Computed values

Within r²SCAN+rVV10, one Ar atom in amorphous carbon hydrogenated to 36 at.% H (model composition C96H54) (at the limiting aperture of a single model cell, centered 1.6 Å from the closest atom of the undeformed glass, with a nearest contact of 2.04 Å from diffusant Ar to network H) (remark: not checked against measurements; the glass is a bond-switching model) is found to have a gas permeation barrier, taken as the maximum insertion energy along the easiest path through the glass with respect to the free gas of 2.32 eV, an overall diffusion barrier along the optimal minimum-energy path (MEP) through the glass, referenced to the lowest-energy site of 2.36 eV and a zero-point energy correction to the permeation barrier of 0.03 eV.
Within DFT-PBEsol, monoclinic (P21/c) ZrO2 with Y on 12.5% of the cation sites and F on 6.25% of the anion sites (stress-free, one quasi-random Zr28Y4O60F4 cell) (remark: not checked against measurements) is found to have a calculated energy band gap (counting any defect levels) of 3.77 eV.
a single Al adatom on θ-TaN(0001), with a full layer of NH in the places of the next N was studied in rev-vdW-DF2 (remark: the same calculation in r2SCAN+rVV10 missed its lab check on metal adatoms; an idealized termination), where its adsorption energy referenced to the isolated gas-phase atom (negative if bound) equals -3.500 eV.
A surface Mo atom (bonded to H and 10 Mo, and to C of the adsorbate; level with the adsorbate-free surface's top heavy atom) beside reacted thiophene (rearranged) on clean Mo(110) (surface coverage 0.89 nm⁻²) was studied in PBEsol ΔSCF on r²SCAN+rVV10 geometries (remark: its lab check passed, but had no case like this; other products may be lower), where its Fermi-referenced Mo 3d5/2 XPS binding energy calibrated to a single measured peak equals 227.83 eV and its ΔEB(Mo 3d5/2) relative to the substrate line equals -0.07 eV.
Within optB88-vdW//rev-vdW-DF2, Ir3Si5 (space group P21/c, #14) is found to have a ΔEf of -0.52 eV atom⁻¹.
an interstitial O2 molecule in amorphous In-Ga-Zn oxide (In:Ga:Zn = 1:1:4) (charge 0, as a triplet O2 molecule, with O bonded to Zn at 2.41 Å, and O bonded to Zn at 2.22 Å) was studied in DFT (r2SCAN) (remark: a learned potential made the glass), where its d_O–O equals 1.228 angstrom, its highest harmonic LVM wavenumber of the defect in a rigid host equals 1406 cm⁻¹ and its mean Bader charge on those oxygen atoms equals -0.12 e.
Within HSE06 on r²SCAN geometries, a Ga atom (neighbours O at 1.81, 1.84 and 1.95 Å; nearest metal Zn at 2.95 Å; 1.67 Å from the defect) with the most spin in its sphere at an O vacancy (charge +1; the missing O was bonded to 1 In, 2 Ga and 1 Zn; nearest metals Ga at 1.7 Å, Zn at 2.0 Å, Ga at 2.3 Å, In at 2.4 Å and Ga at 3.5 Å) in a-In–Ga–Zn–O with cation ratio In:Ga:Zn = 1:4:1 (remark: not checked against measurements; a learned potential made the glass; this method's Ga and In couplings were 30 to 70% too small in two measured radicals; the isotropic part lacks core polarization; this form is never the stable one in HSE06) is found to have a Fermi contact term of the ⁶⁹Ga nucleus of 1767 MHz, a ⁶⁹Ga principal hyperfine coupling (smallest in magnitude) of 1693 MHz, a ⁶⁹Ga hyperfine tensor eigenvalue of second-largest magnitude of 1694 MHz and a ⁶⁹Ga hyperfine tensor eigenvalue of greatest magnitude of 1914 MHz.
Within HSE06 on r²SCAN geometries, a Zn atom (bonded to 4 O; 3.02 Å from the defect) at interstitial H (charge +1; as a hydroxyl; nearest metals Ga at 2.4 Å, In at 2.6 Å, In at 2.9 Å, Zn at 3.0 Å and Ga at 3.1 Å) in amorphous In-Ga-Zn oxide (In:Ga:Zn = 2:3:1) (remark: such values missed their lab check; a learned potential made the glass; includes a lasting rearrangement of the glass) is found to have a nuclear quadrupole coupling constant C_Q of ⁶⁷Zn of -3.8 MHz.
Within r²SCAN molecular dynamics, one impact of a neutral 15 eV Ar atom on amorphous SiO2 with 1.4 free OH per nm² (incident along the normal, aimed at a point 0.1 Å from the highest Si atom, on a line that passes 1.28 Å from O at the top and 1.96 Å from H 0.1 Å above the top, slab at 0 K) (remark: one trajectory, not a mean; a learned potential made the glass) is found to have a depth of the lowest point of the Ar trajectory below the topmost target atom (negative above it) of -0.55 angstrom, a closest approach d_min of the incident particle to any H atom of 2.36 angstrom, a closest approach d_min of the incident particle to any O atom of 1.98 angstrom, a closest approach d_min of the incident particle to any Si atom of 1.76 angstrom, a highest single-atom oxygen recoil energy in the target of 3.73 eV and a highest single-atom silicon recoil energy in the target of 1.63 eV.
a regular Si-Si bond near the interface of SiO2 on Si(001) (model 3) (1.6 Å into the Si from interface 1, total charge 0, reaction: Si-Si + H2 → Si-H + H-Si) was studied in DFT (r2SCAN) (remark: one path at one site in one model; the reactants have a lower arrangement; not checked against measurements), where its energy of the reaction-path starting point relative to the neutral site and H2 at infinite separation equals 0.81 eV.
Within r²SCAN-D4//ωB97X-D3(BJ), the gas-phase dissociative electron attachment e⁻ + MgHEt → MgEt + H⁻ (remark: not checked against measurements) is found to have a thermochemical threshold at 0 K of 2.11 eV.
Gallium on the arsenic sublattice at the As-core 90° Shockley partial dislocation in gallium arsenide (space group F-43m, #216) (Burgers vector 1/6⟨112⟩, line along ⟨110⟩, glide plane (111), core structure: glide set, with the double-period reconstruction, one defect per 16.0 Å of line) was studied in DFT (r2SCAN) (remark: this method missed its lab check in Si; includes the potential of a charged line, which depends on the cell), where its defect–dislocation binding energy at midgap EF, q = -2 at the core and q = -1 in the bulk, positive for attraction equals 1.83 eV, its Eb to the dislocation (q = -1, Eb > 0 attractive) equals 1.68 eV and its Eb to the dislocation (q = -2, Eb > 0 attractive) equals 1.87 eV.
Within ωB97M-V//ωB97X-D3(BJ), the gas-phase release of a singly charged bromine cation from WOBr2⁺ to form WOBr (remark: not checked against measurements) is found to have a D(0 K) of 7.07 eV.
Within PBE0-D3(BJ)//ωB97X-D3(BJ), dissociative electron capture by gaseous SnCl3(O2CH) to give SnCl2(O2CH) + Cl⁻ (remark: not checked against measurements) is found to have a thermochemical threshold at 0 K of -0.11 eV.
the process HfClBr3(g) + e⁻ → HfBr3(g) + Cl⁺(g) + 2e⁻ was studied in PBE0-D3(BJ)//ωB97X-D3(BJ) (remark: not checked against measurements), where its thermochemical threshold at 0 K equals 18.15 eV.
Within HSE06-D3(BJ)//r²SCAN+rVV10, the reaction Al* + 3 F* + CO(g) → Al vacancy + AlF3(CO)(g) at a top Al atom (originally bonded to 3 O and 3 F) on F-terminated α-Al2O3(0001) (15.3 F/nm²) (1.37 nm^2 surface supercell) (remark: not checked against measurements) is found to have an overall reaction energy per atom removed of 3.91 eV.
adsorbed RuO(Me-amd) on ruthenium (10-15) (Me-amd: N,N'-dimethylacetamidinate) was studied in rev-vdW-DF2, where its total net Bader charge summed over the adsorbate atoms equals -1.05 e, its adsorption-induced work function change at a coverage of one adsorbate per 1.35 nm² equals -0.65 eV and its highest-frequency harmonic mode of the adsorbate equals 3025 cm⁻¹.
the reaction BOC(CF3)(CHC(CF3)(O))* → hfac* + B* on Rh(211) (hfac: hexafluoroacetylacetonate) was studied in r²SCAN+rVV10//rev-vdW-DF2 (remark: the same calculation in rev-vdW-DF2 missed its lab check; the barrier may be too low, as DFT didn't follow the whole path; the slab's lower magnetic state isn't used), where its reaction barrier measured from the adsorbed reactant equals 1.53 eV.
Within DFT (r2SCAN), H interstitial in amorphous In-Ga-Zn-O (In:Ga:Zn = 10:1:1) (+1 charge, hydroxyl H on an O linked to In at 2.16, 2.22, 2.46 Å, next O at 2.13 Å from H) (remark: a learned potential made the glass; this method's wavenumbers just missed their lab check) is found to have a harmonic O–H stretch wavenumber of 3664 cm⁻¹, an interatomic distance of the O–H bond of 0.970 angstrom and a Bader charge of H of 0.58 e.
Within DFT (LDA), perovskite-type LaScO3 (orthorhombic Pnma, fully relaxed, pseudocubic setting with a ≤ b ≤ c) (remark: the same calculation in PBEsol on the r2SCAN+rVV10 structure missed its lab check) is found to have a high-frequency dielectric constant along a of 5.00, an ε∞ along b of 5.15 and an ε^∞_cc of 5.15.
Within scalar-relativistic r²SCAN, an isolated pair of neutral Pd and Ag atoms (lowest electronic state found, relative to the separate atoms) (remark: not checked against measurements) is found to have an energy relative to the separated atoms at R = 0.35 Å of 8489.2 eV, an energy relative to the separated atoms at R = 0.4 Å of 5823.7 eV, an energy relative to the separated atoms at R = 0.45 Å of 4173.1 eV, an energy relative to the separated atoms at R = 0.5 Å of 3090.3 eV, an energy relative to the separated atoms at R = 0.6 Å of 1763.3 eV and an energy relative to the separated atoms at R = 0.7 Å of 1007.7 eV.
an interstitial Zn atom in organosilicate glass (SiCOH) with one methyl per three Si atoms (defect charge 0, energetically preferred site of each cell, arithmetic mean over cells) was studied in PBEsol on r²SCAN geometries (remark: not checked against measurements; the glass is a bond-switching model), where its solution energy relative to bulk Zn equals 1.52 eV and its solution energy relative to a free zinc atom equals -0.06 eV.
Within PBE0-D3(BJ)//ωB97X-D3(BJ), the gas-phase dissociative electron attachment e⁻ + GaH(OMe)2 → GaH(OMe)⁻ + OCH3 (remark: not checked against measurements) is found to have a thermochemical threshold at 0 K of 2.18 eV.
ZnEt2 on the adsorbate-free Al(111) surface (non-dissociative adsorption, θ = 0.91 nm⁻²) was studied in r²SCAN+rVV10 (remark: at best metastable, as a reacted form is lower in r2SCAN+rVV10), where its change in surface work function due to the adsorbate equals -0.07 eV.
a reaction intermediate of TiCl4 + AlI3 → TiCl3I + AlClI2 (ligand exchange, gas phase) (singlet state, old and new bonds both present) was studied in ωB97X-D3(BJ), where its Al-Cl bond distance (bond that forms during the reaction) equals 2.21 angstrom and its Mayer bond order of the new Al–Cl bond made by the reaction equals 0.79.
The F_S defect in hawleyite (cadmium sulfide) was studied in r²SCAN with HSE06 band edges (remark: this method missed its lab check), where its highest stable defect charge state equals 1 e and its lowest stable net charge equals 0.00 e.
MoO2Cl2 adsorbed on a full inhibitor layer of trimethoxy(propyl)silane (bound by Si(nPr)(OMe)3 + H* → SiC5H13O2* + CH4O; 2.3 per nm²) on hydroxylated m-ZrO2(-111) with 4.5 × 10¹⁴ bridging OH/cm² (1.33 nm² supercell, gas pressure 10 Pa) was studied in transition-state theory on optB88-vdW//r²SCAN+rVV10 (remark: not checked against measurements; with estimated vibrations), where its log10 of the equilibrium fractional coverage by the intact molecule at 400 °C, ignoring reactions equals -10.5.
an unsupported (110) nanosheet comprising 3 cationic layers of orthorhombic Pca21-Hf0.5Zr0.5O2 (polar axis along c, alternating Hf and Zr planes, clean surfaces) was studied in r²SCAN+rVV10 (remark: not checked against measurements; it may have no barrier to the lower form; only metastable), where its layer-averaged cation Bader charge (cation layer 1, numbered from the side with the higher vacuum level) equals 2.58 e, its layer-averaged cation Bader charge (cation layer 2, numbered from the side with the higher vacuum level) equals 2.65 e and its layer-averaged cation Bader charge (cation layer 3, numbered from the side with the higher vacuum level) equals 2.58 e.
Within DFT (r2SCAN), the Al-terminated θ-CuAl2(110) / 3.3 C atoms per nm² / Al2-terminated θ-CuAl2(110) junction (listed from the bottom up, close-packed rows parallel) (remark: this method missed its lab check; an idealized interface) is found to have a W_sep (weakest cleavage plane) of 2.21 J m⁻².
An O atom (bonded to 1 Si at 1.64 Å and 1 Hf at 1.96 Å with an angle of 128°; 2.0 Å into the amorphous SiO2 from the SiO2/HfO2 interface nearest the channel's upper face) in a stack of HfO2/SiO2 on Si0.75Ge0.25(001) strained to Si was studied in PBEsol ΔSCF on HSE06 geometries (remark: atoms' shifts narrowly missed their lab check; one small model of the interface; the alloy is an ordered stand-in; a final state kept from drawing electrons into an empty level), where its shift in oxygen 1s binding energy from the average for atoms inside the amorphous SiO2 layer atop the channel equals -0.65 eV, its O 1s initial-state shift with respect to the average binding energy in the interior of the amorphous SiO2 on top of the channel equals -0.14 eV and its final-state term of ΔBE(O 1s) vs. avg. BE inside a-SiO2 on the channel's top side equals -0.51 eV.
an isolated MgO(100) slab of 8 cation planes built from the B1 (Fm-3m) phase (2 by 2 cell, each surface having taken up 2 HF for every 35 Å²) was studied in PBEsol on r²SCAN+rVV10 geometries (remark: not checked against measurements), where its surface energy σ (mean of both faces, relative to the crystal and free HF at 0 K) equals -0.13 J m⁻², its energy relative to the bulk rock salt (Fm-3m) phase and free HF at 0 K equals -17.7 meV per cation and its total-energy change on adsorption per HF added to the pristine slab (negative if stabilizing) equals -1.236 eV.
amorphous In2O3 with one O atom replaced by N (4-fold O site, pre-defect In–O distances 2.09/2.14/2.21/2.27 Å) was studied in HSE06 (relaxed in HSE06) (remark: a learned potential made the glass; not checked against measurements, and a related check on crystals missed; one site in one model), where its O-vacancy filling reaction energy vs. ½N2 (q_empty = 0, q_filled = -1, EF at CBM, favorable below zero) equals 1.21 eV and its O-vacancy filling reaction energy vs. ½N2 (q_empty = +2, q_filled = -1, EF at CBM, favorable below zero) equals 1.74 eV.